First-principles data

ZnCu6Si (P-6m2) was studied in PBEsol, where its ΔHf equals -0.10 eV/atom.

Sc3Sb2Se (Immm) was studied in PET-OMAD-S (machine-learned potential), where its ΔHf equals -1.24 eV/atom.

CdSiAsP (I2₁2₁2₁) was studied in PBEsol, where its ΔHf equals -0.15 eV/atom.

Within rSCAN, ordered Cd₀.₅Hg₀.₂₅Zn₀.₂₅Te (Pm) (remark: doubtful: it includes the strain energy of another functional's geometry) is found to have a ΔHf of -0.46 eV/atom.

BAl2PAs2 (Immm) was studied in HSE06, where its ΔHf equals 0.25 eV/atom.

MgSnBi₂ (I4̄2d) was studied in PET-OMAD-S (machine-learned potential), where its ΔHf equals 0.03 eV/atom.

Within PBEsol, VWC (P31m) is found to have a ΔHf of -0.38 eV/atom.

Cd₂YSbO₆ (R3) was studied in PBEsol, where its ΔHf equals -1.91 eV/atom.

MnCoIrSn (Pmmm) was studied in RPA@PBEsol (remark: doubtful: it includes the strain energy of another functional's geometry), where its ΔHf equals -0.16 eV/atom.

InGaAlSb3 (Pmm2) was studied in r2SCAN+D4 (remark: doubtful: it includes the strain energy of another functional's geometry), where its ΔHf equals -0.21 eV/atom.

ZrV₂O₄ (Imma) was studied in PBEsol, where its ΔHf equals -2.49 eV/atom.

Within PBEsol, Mg₂SiS₄ (I4̄2m) is found to have a ΔHf of -1.11 eV/atom.